DFT results

With PBE, we obtain for a (110)-oriented surface of zinc-blende Si0.5Ge0.5 (11.9 Å film, hydrogen-capped) a surface energy referenced to the bulk and molecular H2 of 0.230 J m-2. With PET-OMat-S (machine-learned potential), we obtain for a (001)-oriented surface of diamond-cubic Ge (space group #227) (13.0 Å film, hydrogen-capped) a surface energy referenced to the bulk and molecular H2 of 0.475 J m-2.